First-principles data

Co2Pt2NiAl (C2/m), +3% uniaxial strain along [001], other dimensions held by DFT (r2SCAN) (remark: doubtful: the cells may be in different spin or electronic states, so their differences needn't come from the stated change) => DOS within ~0.2 eV of EF 0.862 states/eV per atom, degree of spin polarisation around EF -62.68 %, largest on-site spin moment 1.914 μ_B
KBaBi (P-62m) by AM05 (remark: doubtful: the gap is so narrow that the bands may be inverted) => harmonic average of the effective mass of holes over crystal directions 0.148 mₑ